Simulation summary

Task: estimate the r2SCAN meta-GGA result for carbon at an interstitial site (Cᵢ) in BaMg₈Al₄ (I4/mmm) (remark: sensitive to the k-mesh).
Answer: E_b of one added C atom -1.61 eV

Task: estimate the r2SCAN+rVV10 result for carbon at an interstitial site (Cᵢ) in BiIn₃Te₂ (I4/mmm).
Answer: E_b of one added C atom -3.31 eV, lattice volume expansion due to a single carbon interstitial 11.6 Å³ and net cell magnetic moment change ΔM for one added C atom 0.00 μ_B

Task: estimate the r2SCAN meta-GGA result for a carbon self-interstitial (Cᵢ) in Y₄C₇ (P2₁/c).
Answer: E_b of one added C atom -0.40 eV, lattice volume expansion due to a single carbon interstitial 7.9 Å³ and net cell magnetic moment change ΔM for one added C atom 0.00 μ_B

Task: estimate the r2SCAN meta-GGA result for interstitial C in Hf5N2 (C2/c).
Answer: E_b of one added C atom 1.62 eV, lattice volume expansion due to a single carbon interstitial 2.6 Å³ and net cell magnetic moment change ΔM for one added C atom 0.00 μ_B

Q: What does r2SCAN meta-GGA give for carbon at an interstitial site (Cᵢ) in Ti₂In₂N (R3̄m)?
A: The E_b of one added C atom is -1.85 eV, the lattice volume expansion due to a single carbon interstitial is 0.9 Å³ and the net cell magnetic moment change ΔM for one added C atom is 0.00 μ_B.

Q: What does r2SCAN meta-GGA give for carbon at an interstitial site (Cᵢ) in TaNb₂B₄ (Immm)?
A: The E_b of one added C atom is -2.75 eV, the lattice volume expansion due to a single carbon interstitial is 9.2 Å³ and the net cell magnetic moment change ΔM for one added C atom is 0.00 μ_B.

Task: estimate the r2SCAN meta-GGA result for carbon at an interstitial site (Cᵢ) in MgAl₆O₁₀ (Cm).
Answer: E_b of one added C atom -6.38 eV, lattice volume expansion due to a single carbon interstitial 15.0 Å³ and net cell magnetic moment change ΔM for one added C atom 0.00 μ_B

Task: estimate the r2SCAN meta-GGA result for carbon at an interstitial site (Cᵢ) in Cu₂₃Ag₁₇ (P1).
Answer: E_b of one added C atom -2.01 eV, lattice volume expansion due to a single carbon interstitial 7.8 Å³ and net cell magnetic moment change ΔM for one added C atom 0.00 μ_B